Simulation summary

Compound	Symmetry	Theory	Electron effective mass m* [mₑ]	experiment
hexagonal cadmium telluride	P6_3mc	DFT (LDA)	0.05	CdTe (F-43m): electron mass = 0.11 m_e (298 K)